Calculated properties

| Formula | Symmetry | Theory | Convex hull distance ΔE$_{hull}$ [meV/atom] | ρ$_{calc}$ [g/cm^3] |
|---|---|---|---|---|
| Na$_2$Co(PO$_4$)F | Pbcn | r2SCAN+U | 0.0 | 3.47 |